Simulation summary

WFeIr6 in P4/mmm, neutral W vacancy, 32-atom cell, from the pure elements by hybrid DFT (HSE06) (remark: doubtful: it includes the strain energy of another functional's geometry) → formation enthalpy 5.2 eV
monoclinic HfTaPtS6 in Cm, No. 8 by HSE06+D3(BJ) → electronic density of states near the Fermi level (within about 0.4 eV) 0.277 states/eV per atom
CuO in P42/mmc, neutral Cu vacancy, under +1.5% of biaxial strain in the (001) plane, 32-atom cell, Cu-rich by revTPSS (remark: doubtful: it includes the strain energy of another functional's geometry) → formation enthalpy 1.3 eV
Mg3Y3Pd2Au, film, in (10-10) orientation,, about 13 Å thick (on the ordered crystal's own axes) by DFT (LDA) → electronic density of states near the Fermi level (within about 0.2 eV) 0.886 states/eV per atom
Mg14AlSn in P312, neutral Mg vacancy (next to 2 Al and 10 Mg), 48-atom cell by DFT (r2SCAN) → average outward relaxation of the first-neighbor shell around the defect -0.036 Å, largest displacement magnitude among host-lattice atoms 0.120 Å
triclinic Rb2Hg3Sn2S8 in P-1, No. 2 by DFT-PBEsol → V/N 28 A^3/atom
monoclinic PdAu3In in C2/c, No. 15 by DFT-PBEsol → electronic density of states near the Fermi level (within about 0.4 eV) 0.295 states/eV per atom
monoclinic Sc3Zn4Al2(001) surface in C2/m, No. 12, 21.8 Å film by DFT-PBEsol → electronic density of states near the Fermi level (within about 0.2 eV) 0.625 states/eV per atom